crystal & theory & result \\
\hline
oxygen on the (111) face of aluminum after a 30-langmuir dose of O$_{2}$ at 450 K & r²SCAN (VASP) & E$_{ads}$ of the last O atoms -5.05 eV; adsorption energy averaged over all adsorbed O atoms -5.00 eV \\
-4.5%-strained nickel (111) surface with adsorbed O atoms & BEEF-vdW (VASP, free layers: 4, k points: 12, layers: 7) & E$_{ad}$ of O at 1/4 ML coverage -1.95 eV; O adsorption energy (θ = 1/4 → 1/2 ML) -0.63 eV \\
B hopping along Si²⁺-O-Si³⁺ at a Si(110)/SiO2 interface, model E (across 18: Si-O-Si 137°) with charge +1 & HSE06 hybrid DFT & E$_{m}$ 1.02 eV \\
SiH(SiH$_{3}$) + H$_{3}$Si–SeH insertion reaction & MP2 (Psi4, basis: jun-cc-pV(Q+d)Z) & E(TS) − E(separated reactants) for insertion -65.04 kJ mol⁻¹ \\
Mo/Pt/Pd(111) surface (one Mo layer) with adsorbed oxygen & RPA (GPAW) & E$_{ad}$ of O at 1/4 ML coverage -4.12 eV; O adsorption energy (θ = 1/4 → 1/2 ML) -4.30 eV \\
substitutional Ga on Ge site 3 of plane 5, with 1 Ge and 3 Si nearest neighbors, in sample 13 of an amorphous Ti$_{0.50}$(Si,Ge)0.50 contact to Si$_{0.5}$Ge$_{0.5}$ & r²SCAN (VASP, relaxed) & bulk-to-site segregation energy -0.09 eV; n-SBH change 0.623 eV; V$_{doped}$ − V$_{undoped}$ -3.49 Å3 \\
Σ3 twist (110) copper grain boundary with an impurity C atom occupying interstice 2 & r2SCAN meta-GGA & segregation energy per defect -0.55 eV; γ$_{GB}$ 0.49 J m⁻²; excess volume 0.372 Å; specific resistance γ$_{R}$ 0.519 fΩ m² \\
Al replacing Ge in layer 2 at an amorphous Ti$_{0.33}$(Si,Ge)0.67 contact to Si$_{0.5}$Ge$_{0.5}$ (sample 4, site 4, nearest neighbours: 1 Ti, 3 Ge, 1 Si) & r2SCAN meta-GGA & V$_{doped}$ − V$_{undoped}$ -0.529 Å3; residual ΔE after dopant removal 0.00075 eV; residual volume change after dopant removal (absolute value) 0.23 Å3 \\